Fe<sub>3</sub>Ni<sub>2</sub> [P4/mmm, tetragonal] / DFT (r2SCAN) / interband ε<sub>2</sub> at 3 eV: 15 / interband ε<sub>2</sub> at 5 eV: 5.5
SbP3O9 [C2221] / r2SCAN+SOC / energy separation of the spin-split valence bands: 5 meV / α (VB spin splitting): 0.11 eV Å / conduction-electron spin splitting: 33 meV
trigonal BaO6PdU [P-31c] / DFT (r2SCAN) / calculated energy gap: 1.64 eV
Au<sub>2</sub>YZn [Fm-3m, cubic] / DFT (r2SCAN) / reflectance dip wavelength: 390 nm / dip reflectance: 34 %